## CuCd(SeO3)2 (P21/c)
vdW-DF3-opt2 results
ΔH_f: -0.9 eV/atom